An O vacancy complexed with an O vacancy in monoclinic hafnium zirconate (HfZrO4) in Pc (polar orthorhombic phase, Hf and Zr in alternate (001) planes, charge +1, spin 1/2, on the O site with 1 Hf and 2 Zr at a mean 2.11 Å and the O site with 2 Hf and 2 Zr at a mean 2.19 Å, about C1 symmetry, nucleus: Zr with 5 O at 2.03 to 2.29 Å, 3.93 Å from the atom with the most spin) was studied in PBEsol on HSE06 geometries (remark: the isotropic part is numerically unsure by about 3 MHz; the isotropic part lacks core polarization), where its isotropic ⁹¹Zr hyperfine coupling a equals -23.0 MHz.
Within PBEsol on HSE06 geometries, interstitial Zr in baddeleyite (zirconium(IV) oxide) (charge +1, spin 1/2, about C1 symmetry, nucleus: Zr with 7 O at 2.05 to 2.28 Å, 5.32 Å from the atom with the most spin) (remark: hardly checked against measurements for such a metal; much of the isotropic part may be the PAW potential's error; the isotropic part is numerically unsure by about 3 MHz; the orbital term is left out, and may be large; the isotropic part lacks core polarization) is found to have an isotropic ⁹¹Zr hyperfine coupling a of -7.10 MHz.